NiAuPd<sub>3</sub>In (#187)
functional: PET-OMat-S (machine-learned potential)
incompressibility: 143 GPa